An interstitial Mg atom (Mg_i) in rutile titanium(IV) oxide (space group P42/mnm) was studied in r2SCAN, where its distance between Mg and its nearest neighbor O in the +2 charge state equals 1.87 angstrom and its distance between Mg and its nearest neighbor O in the +1 charge state equals 1.87 angstrom.

Mg substituting for Hf (MgHf) in ordered Hf0.5Zr0.5O2 (space group Cmmm) was studied in DD-RSH-CAM, where its distance between Mg and its nearest neighbor O in the -2 charge state equals 2.13 angstrom and its Δr(Mg) from the lattice site, q = -2 equals 0.02 angstrom.

Within HSE06, Mg on In's site in bixbyite In2O3 (space group Ia-3) (on the 24d site with 6 O neighbours at a mean 2.19 Å) (remark: this charge state isn't settled) is found to have a distance between Mg and its nearest neighbor O in the +3 charge state of 1.96 angstrom, a Δr(Mg) from the lattice site, q = +3 of 0.46 angstrom, a distance between Mg and its nearest neighbor O in the +1 charge state of 2.07 angstrom, a Δr(Mg) from the lattice site, q = +1 of 0.22 angstrom, a distance between Mg and its nearest neighbor O in the -1 charge state of 2.09 angstrom and a Δr(Mg) from the lattice site, q = -1 of 0.01 angstrom.

Within r2SCAN, an interstitial Mg atom (Mg_i) in YAG (yttrium aluminium garnet) (remark: this charge state isn't settled) is found to have a distance between Mg and its nearest neighbor O in the +1 charge state of 1.84 angstrom.

Within r2SCAN, an interstitial Mg atom (Mg_i) in tetragonal germanium(IV) oxide is found to have a distance between Mg and its nearest neighbor O in the +2 charge state of 1.84 angstrom.

Within DD-RSH-CAM, Mg on Si's site in Si2ON2 (space group Cmc21) (remark: this charge state isn't settled) is found to have a distance between Mg and its nearest neighbor O in the +4 charge state of 1.86 angstrom, a Δr(Mg) from the lattice site, q = +4 of 3.07 angstrom, a distance between Mg and its nearest neighbor O in the +1 charge state of 1.77 angstrom, a Δr(Mg) from the lattice site, q = +1 of 0.25 angstrom, a distance between Mg and its nearest neighbor O in the 0 charge state of 1.78 angstrom and a Δr(Mg) from the lattice site, q = 0 of 0.28 angstrom.

Mg substituting for Hf (MgHf) in HfO2 (hafnium(IV) oxide) (space group Pca21) was studied in r2SCAN, where its distance between Mg and its nearest neighbor O in the 0 charge state equals 1.97 angstrom and its Δr(Mg) from the lattice site, q = 0 equals 0.30 angstrom.

Within HSE06, an interstitial Mg atom (Mg_i) in wurtzite beryllium monoxide (space group P63mc) (remark: the guest may have taken a host atom's site; this charge state isn't settled) is found to have a distance between Mg and its nearest neighbor O in the -1 charge state of 1.90 angstrom and a distance between Mg and its nearest neighbor O in the -2 charge state of 1.89 angstrom.

Within r2SCAN, interstitial Mg in tetragonal BaTiO3 (space group P4mm) (remark: the perfect host is probably unstable at 0 K) is found to have a distance between Mg and its nearest neighbor O in the +2 charge state of 1.91 angstrom.

Within DD-RSH-CAM, Mg substituting for Ta (MgTa) in B-ditantalum pentoxide (space group C2/c) (remark: this charge state isn't settled) is found to have a distance between Mg and its nearest neighbor O in the -3 charge state of 1.96 angstrom and a Δr(Mg) from the lattice site, q = -3 of 0.07 angstrom.